When lithium at an interstitial site in PbZrO₃ (No. 55) is calculated with HSE06, the minimum Li–O interatomic distance in charge state +1 is 2.00 Å.